First-principles data

Crystal & Case & Functional & Remark & (+2/0) charge transition level above the VBM of Al$_{0.25}$Ga$_{0.75}$N [eV] \\
\hline
O on N's site with added H near the interface of Si3N4 on the polar faces of Al0.25Ga0.75N & in the Al$_{0.25}$Ga$_{0.75}$N layer, 4.1 Å from its metal-polar (0001) boundary with Si$_3$N$_4$ (interface 1) & HISS & one site in one model; the passivant doesn't stay bonded at the defect; its depth differs with its charge; the same calculation in HSE06 missed its lab check & 2.58 \\